At the LDA level, SrKCO3F [No. 187] shows an energy of formation of -2.85 eV/atom.

According to PET-MAD-S 1.6 (machine-learned potential), B7Bi3As2Sb2 [No. 160] has an energy of formation of 0.46 eV/atom.

According to r2SCAN+SOC, AlV2TiC2 [No. 194] has an energy of formation of -0.77 eV/atom.

According to r²SCAN, GaV3Y4O12 [No. 2] has an energy of formation of -3.26 eV/atom.

According to r²SCAN, CoMnP [No. 189] has an energy of formation of -0.63 eV/atom.

At the MACE-MPA-0 (machine-learned potential) level, Cu3Ni3Mn [No. 107] shows an energy of formation of 0.07 eV/atom.

According to PET-MAD-S 1.6 (machine-learned potential), GaAuTe2 [No. 122] has an energy of formation of -0.27 eV/atom.

At the BEEF-vdW level, ordered PbZnSe1.5Te0.5 [No. 156] shows an energy of formation of -0.47 eV/atom.

According to LDA, Ti6SiC2 [No. 174] (remark: doubtful: it includes the strain energy of another functional's geometry) has an energy of formation of -0.56 eV/atom.

At the LDA level, Cr2Sr2O5 [No. 47] (FM state) shows an energy of formation of -2.75 eV/atom.

At the PBEsol+D3(BJ) level, LiNa2F6 [P321] (remark: doubtful: it includes the strain energy of another functional's geometry) shows an energy of formation of -1.60 eV/atom.

According to AM05, Zn5PbSe2Te4 [No. 156] (remark: doubtful: it includes the strain energy of another functional's geometry) has an energy of formation of -0.39 eV/atom.

According to MACE-MPA-0 (machine-learned potential), Cu3W [No. 139] has an energy of formation of 0.44 eV/atom.

According to PET-MAD-S 1.6 (machine-learned potential), CaCu2Si2 [I4/mmm] has an energy of formation of -0.43 eV/atom.

At the r2SCAN+rVV10 level, cubic Laves phase lanthanum dialuminide [No. 227] shows an energy of formation of -0.55 eV/atom. In the lab, it shows a formation enthalpy of -36 kcal/mol (298 K).

According to HSE, CuAgW2Nb4 [No. 166] has an energy of formation of 0.26 eV/atom.